Computed values

* Sc2InGaO6 (space group P-3m1), (10-10) surface, 11.7 Å film: WC (remark: doubtful: it includes the strain energy of another functional's geometry) specific surface energy 0.87 J/m2
* L1₁-ordered PtCu, (11-20) surface, 5.5 Å film: DFT (PBE) specific surface energy 1.88 J/m2
* Ta2O5 (tantalum pentoxide) (space group Pmmn), (010) surface, 6.5 Å film: DFT (PBEsol) specific surface energy 0.80 J/m2
* PtNiSi2 (space group Pmn2_1), (100) surface, 5.2 Å film: DFT (PBEsol) specific surface energy 1.86 J/m2
* Ru3Rh (space group Cmcm), (001) surface, 6.5 Å film: DFT (PBEsol) (remark: doubtful: it includes the strain energy of another functional's geometry) specific surface energy 2.91 J/m2
* VCr2O6 (space group P4_2/mnm), (001) surface, 8.6 Å film: rSCAN (remark: doubtful: it includes the strain energy of another functional's geometry) specific surface energy 1.63 J/m2
* NiAs-type VP (space group P63/mmc), (10-10) surface, 10.9 Å film: DFT (PBE) specific surface energy 1.62 J/m2
* Si2CGe (space group Pmn2_1), (100) surface, 3.4 Å film: DFT-LDA (remark: doubtful: it includes the strain energy of another functional's geometry) specific surface energy 1.08 J/m2
* HfZrO4 (space group P21/c), (001) surface, 5.4 Å film: DFT (PBEsol) specific surface energy 1.37 J/m2
* Heusler MnAu2Al, (110) surface, 9.0 Å film: LDA (VWN) (remark: doubtful: it includes the strain energy of another functional's geometry) specific surface energy 1.43 J/m2
* PbCdTe2 (space group R-3m), (11-20) surface, 8.7 Å film: r2SCAN+SOC (remark: doubtful: it includes the strain energy of another functional's geometry) specific surface energy 0.17 J/m2
* In6As3SbP2 (space group P31m), (10-10) surface, 19.3 Å film: AM05 (remark: doubtful: it includes the strain energy of another functional's geometry) specific surface energy 0.50 J/m2
* rhombohedral lithium niobate (space group R3c), (11-20) surface, 7.7 Å film: PET-OMat-S+D3(BJ) (machine-learned potential) specific surface energy 1.39 J/m2
* PtCu2 (space group I4/mmm), (001) surface, 9.8 Å film: PET-OMat-S (machine-learned potential) specific surface energy 1.64 J/m2
* SrPtAs (space group P63/mmc), (11-20) surface, 6.5 Å film: revPBE (remark: doubtful: it includes the strain energy of another functional's geometry) specific surface energy 0.90 J/m2
* rock-salt InP (space group Fm-3m), (001) surface, 10.9 Å film: PET-OMat-S (machine-learned potential) specific surface energy 0.30 J/m2 [experiment: InP (F-43m): surface energy = 0.86 J/m² ((110) face, fracture surface energy)]